Computed values

## α-cristobalite SiO2(101) with 4.9 single silanols per nm², surface O atom (bonded to Si, and to Al of the adsorbate; 0.3 Å below the adsorbate-free surface's top heavy atom) beside the adsorbed product of the step O-AlMe(OiPr)* + H → O-AlMe(OCMe2)* + H2 (earlier: AlMe2(OiPr) monomer binds at O-H and loses Me as CH4), coverage 0.61 per nm²
PBEsol ΔSCF on r²SCAN+rVV10 geometries results
remark: its lab check passed, but had no case like this; the product may have lower forms
O 1s XPS peak position on a binding-energy scale zeroed at the adsorbate-free surface's vacuum level and calibrated with one measured line: 536.77 eV
O 1s CLS relative to the substrate component: -1.17 eV